Computed values

- monoclinic HfPtZn₁₁ in #12: r2SCAN lightness (L*) 79, CIELAB a* 3, b* coordinate in CIELAB colour space 3, C*ab 4
- NiRuGaAl in Pmmm: r2SCAN ε′(633 nm) -3.1, optical dielectric constant (imaginary part, 633 nm) 20
- rhombohedral Y₂Co₁₇H₃ in #166: r2SCAN with spin–orbit coupling magnetocrystalline anisotropy constant 0.53 MJ/m³, magnetic anisotropy energy (MAE) 0.047 meV per magnetic atom, magnetocrystalline anisotropy field μ₀H_A 1.0 T, magnetic hardness parameter κ 0.62, upper bound on (BH)_max 347 kJ/m³, spin-only saturation magnetization μ₀M_s 1.32 T
- trigonal LaPtCrO₆ in #163: r2SCAN number of 3d electrons per chromium atom in filled states 3.9, centroid of the occupied Cr 3d PDOS (E_VBM = 0) -3.49 eV, number of 2p electrons per oxygen atom in filled states 4.8, centroid of the occupied O 2p PDOS (E_VBM = 0) -3.48 eV
- orthorhombic HoErAg₂Se₄ in #35: r2SCAN density-of-states mass of conduction electrons 0.45 mₑ, Nc at room temperature 7.6e+18 cm⁻³, energy distance from the lowest conduction band to the next 0.21 eV, hole effective mass mh* 0.57 mₑ, hole DOS effective mass 0.56 mₑ, effective DOS Nv (T = 300 K) 1e+19 cm⁻³
- tetragonal ZrAu in #129: r2SCAN zz component of the Zr electric-field-gradient tensor in its principal axis system 4.69 ×10²¹ V/m², Zr-site field-gradient asymmetry parameter 0.00, unsigned quadrupole coupling constant (QCC) of Zr 20.0 MHz, highest-frequency Zr NQR line 5.99 MHz
- orthorhombic Mg₈RuAg₂ in #71: r2SCAN formation enthalpy -0.08 eV/atom
- Y2Ru2In3 in C2/m: r2SCAN bulk resistivity times mean free path along the axis where the product is largest 25.7 ×10⁻¹⁶ Ω m²
- tetragonal PdAg₂Zn₃ in #123: r2SCAN interband contribution to ε2 at 3 eV 7.0, interband contribution to ε2 at 5 eV 4.4
- TmPdZn in Pnma: r2SCAN (remark: 4f levels left out) theoretical E_gap 0.00 eV
- orthorhombic ordered Ba₀.₅Sr₀.₅Al in #38: r2SCAN ωp 2.54 eV, Fermi-surface rms average of vF 3.03 ×10⁵ m/s, bulk resistivity × electron mean free path 24.4 ×10⁻¹⁶ Ω m², ωp,min 1.70 eV, maximum Drude plasma frequency 3.17 eV, resistivity–mean free path product along the best axis 15.8 ×10⁻¹⁶ Ω m²
- Sc3Mg2Ru in P4/mmm: r2SCAN G 39.9 GPa, modulus of elasticity 99.5 GPa, Poisson coefficient 0.25, theoretical density 3.71 g/cm³, bulk modulus of elasticity 61.7 GPa, elastic anisotropy (universal index) 1.6